Simulation summary

PdZrSrTe₃(010) [P2₁/m, No. 11], 4.1 Å thick layer
functional: DFT-HSE06
calculated minimum direct band gap: 1.478 eV

Ga2Al2NP3 [Cm], (010) surface, 3.7 Å film
functional: DFT-HSE06
calculated minimum direct band gap: 3.309 eV